DFT results

Formula & Case & Functional & Remark & Result \\
\hline
transfer of one chlorine atom from SiH3Cl* to the surface, leaving SiH3*, on NiSi(111) (Ni/Si-terminated, 8.6 preadsorbed CO/nm²) & 1.16 nm² cell & rev-vdW-DF2 & this method missed its lab check on clean surfaces' barriers; the barrier may be too high, as the path starts above the reactants' lowest state; the surface itself rearranges; the layer rearranges into a higher form than its reference, and a lower one may exist & transition-state energy relative to the gas-phase reactant 1.65 eV \\
a-Al2O3 on (-201)-oriented β-Ga2O3 & Al atom (bonded to 5 O at 1.77 to 1.91 Å; 1.7 Å from the defect's centre; 4.1 Å into the amorphous Al2O3 from the interface) at an O vacancy (charge +2; 2.6 Å into the amorphous Al2O3 from the interface) in a stack & hybrid DFT (HSE06) & one small model of the interface; the glass has partly ordered; includes a wider rearrangement of the stack & IAO partial charge on Al in the ground state 1.33 e \\